Calculated properties

Q: What does CCSD(T)//ωB97X-D3(BJ) give for the SbH₂ + H⁻ channel of DEA to gaseous SbH₃ (remark: not checked against measurements)?
A: The thermochemical threshold Eth(0 K) is 2.05 eV.

Q: What does LAK on r²SCAN geometries give for an In atom (neighbours O at 2.08, 2.16, 2.21, 2.21, 2.22 and 2.22 Å; nearest metal In at 3.28 Å; 2.65 Å from the defect) at interstitial H (charge +1; as a hydroxyl; nearest metals Ga at 2.4 Å, In at 2.6 Å, In at 2.9 Å, Zn at 3.0 Å and Ga at 3.1 Å) in amorphous 2:3:1 indium-gallium-zinc oxide (remark: such values missed their lab check, which had only other elements; a learned potential made the glass; includes a lasting rearrangement of the glass)?
A: The C_Q(¹¹⁵In) is -107 MHz and the electric field gradient asymmetry parameter is 0.56.

Task: estimate the PBEsol ΔSCF on r²SCAN+rVV10 geometries result for a surface Co atom (bonded to 7 Si, and to C of the adsorbate; 0.4 Å below the adsorbate-free surface's top heavy atom) beside intact adsorbed CF2 on adsorbate-free CoSi₂(111) cut to expose an intact Si-Co-Si sandwich layer (adsorbed at a surface density of 0.91 × 10¹⁴ per cm²) (remark: its lab check passed, but had no case like this; at best metastable, as a reacted form is lower).
Answer: Co 2p3/2 BE shift from the substrate signal -0.03 eV

Q: What does RPBE give for titanium(III) nitride (space group Fm3̄m) (under uniaxial tension along [221], all other stress components relaxed) (remark: not checked against measurements; in r2SCAN an instability sets in before the peak)?
A: The nominal tensile strain at the stress maximum is 30 %.

Q: What does DFT-PBEsol give for fcc Ir (space group Fm-3m) (remark: not checked against measurements)?
A: The (ħω_p)² is 115 eV².

Task: estimate the DFT-PBEsol result for La₂Rh₂In (space group P4/mbm) (r2SCAN-relaxed structure).
Answer: resistivity–mean free path product for transport along a, constant-λ approximation 30.7 ×10⁻¹⁶ Ω m², resistivity–mean free path product for transport along c, constant-λ approximation 16.2 ×10⁻¹⁶ Ω m² and resistivity scaling figure of merit ρλ (constant-λ approximation, from orientation-averaged σ) 23.6 ×10⁻¹⁶ Ω m²

Task: estimate the r²SCAN + Boltzmann transport with a constant mean free path result for LuRu₂Si₂ (space group I4/mmm) (r2SCAN-relaxed structure) (remark: not checked against measurements).
Answer: transverse ordinary magnetoresistance Δρ/ρ0 (three-axis mean, B × mean free path = 100 T·nm) 0.38 %, transverse ordinary magnetoresistance Δρ/ρ0 (three-axis mean, B × mean free path = 1000 T·nm) 16 %, longitudinal orbital MR ratio [ρ(B) − ρ(0)]/ρ(0) at Bℓ = 100 T nm, three-axis mean 0.16 % and longitudinal orbital MR ratio [ρ(B) − ρ(0)]/ρ(0) at Bℓ = 1000 T nm, three-axis mean 7.5 %

Q: What does r²SCAN+rVV10 give for TaN(100) slab (cubic polymorph), initially bare, with F surface coverage of 2.6 atoms per square nanometre (0.77 nm² surface cell) (remark: from a provisional projection; the starting surface has a lower form)?
A: The pre-modification mean ICOHP of the back bonds to N that survive, at surface Ta that becomes bonded to 1 added F is -4.08 eV and the mean ICOHP per intact Ta–N back bond in the modified surface, surface Ta carrying 1 added F is -3.69 eV.

Q: What does PBEsol + Boltzmann transport give for clean, flat face-centered cubic Cu(311) surface (primitive 2D unit cell of the surface) (remark: the same calculation in r2SCAN missed its lab check)?
A: The diffuse scattering fraction 1 - p (0 for specular scattering) is 0.471, the surface-scattering contribution to the resistivity–thickness product per surface, thick-film limit, averaged over current directions is 5.71 μΩ cm nm, the resistivity increase due to surface scattering times film thickness, per surface, for thick films carrying current along [011̄] is 4.76 μΩ cm nm, the resistivity increase due to surface scattering times film thickness, per surface, for thick films carrying current along [23̄3̄] is 6.67 μΩ cm nm, the degree of diffuse electron scattering 1 - p without relaxation (0 when purely specular) is 0.494 and the dρ/d(1/t) per surface in the thick-film limit for specularity parameter p = 0 is 12.14 μΩ cm nm.

Q: What does DFT-r2SCAN give for monoclinic (P21/c) Hf0.5Zr0.5O2 with La on 6.25% of the cation sites, Ti on 3.12% of the cation sites and compensating vacancies on 1.56% of the O sites (stress-free, one quasi-random Zr15Hf14La2TiO63 cell) (remark: not checked against measurements)?
A: The average high-frequency dielectric constant ε∞ is 4.71.

Q: What does ωB97X-D3(BJ) give for gaseous SiF3(acac)⁻ (doublet, anion of: (acetylacetonato)trifluorosilane)?
A: The Hirshfeld spin population on the acetylacetonato ligand is 0.98.

Q: What does binary-encounter-Bethe (BEB) theory on Hartree-Fock orbitals with an ωB97M-V threshold give for gaseous MgH(iPr) (name: hydrido(isopropyl)magnesium) (remark: not checked against measurements)?
A: The total electron impact ionisation cross-section at 70 eV is 12.1 Å², the total electron impact ionisation cross-section at 100 eV is 11.4 Å², the total electron impact ionisation cross-section at 200 eV is 8.68 Å², the total electron impact ionisation cross-section at 500 eV is 4.92 Å² and the total electron impact ionisation cross-section at 1000 eV is 2.94 Å².

Task: estimate the binary-encounter-Bethe (BEB) theory on Hartree-Fock orbitals with an ωB97M-V threshold result for gaseous BF(OH)2 (name: fluorodihydroxyborane) (remark: not checked against measurements).
Answer: total electron impact ionisation cross-section at 15 eV 0.117 Å², total electron impact ionisation cross-section at 20 eV 0.791 Å², total electron impact ionisation cross-section at 30 eV 2.57 Å², total electron impact ionisation cross-section at 50 eV 4.52 Å², total electron impact ionisation cross-section at 70 eV 5.32 Å² and total electron impact ionisation cross-section at 100 eV 5.65 Å²

Task: estimate the rev-vdW-DF2//r²SCAN+rVV10 result for atomic Cl adsorbed on hydroxylated tetragonal SrTiO3(001), SrO-ended, with 3.3 OH that bridge two Sr and 3.3 lattice OH per nm² (adsorbate surface density 0.83 × 10¹⁸ m⁻²) (remark: not checked against measurements; the real surface's reconstruction is left out; the surface is metastable, as it has a lower form; a bond of the surface opens).
Answer: adsorption energy (negative if bound) -1.80 eV and Ead referenced to 0.5 Cl₂ -0.38 eV

Q: What does rev-vdW-DF2 on r²SCAN+rVV10 geometries give for one H2O molecule in amorphous SiO2 of ordinary density, built by bond switching (at one cell's bottleneck, in a ring of 7 Si and 7 O atoms, centred 2.33 Å from the nearest atom of the undisturbed glass, closest contact H to O 1.80 Å) (remark: not checked against measurements; the glass is a bond-switching model)?
A: The bottleneck energy of the easiest permeation path through the glass, relative to the permeant in vacuum is 0.37 eV and the diffusion energy barrier ΔE_diff (top of the easiest pathway through the glass, with the lowest-energy site as zero) is 0.87 eV.

Task: estimate the r²SCAN on r²SCAN+rVV10 geometries result for an F atom (bonded to Si of the surface; one of 2 alike) of reacted F2 (split into 2 × F (on Si)) on Si(100)-2×1 surface saturated with H–Si–Si–NH₂ dimers, all oriented the same way within a row (adsorbed at a surface density of 0.85 × 10¹⁴ per cm²) (remark: other products may be lower).
Answer: ground-state QTAIM charge of F -0.85 e, net Bader charge of the core-ionized fluorine atom, core-hole charge included -0.05 e and core-hole-induced increase in the adsorbate's Bader electron count (overestimates CT) 0.21